Calculated properties

HSE06@PBE gives WSnO₅ (I4mm, No. 107) a calculated band gap Eg of 4.07 eV.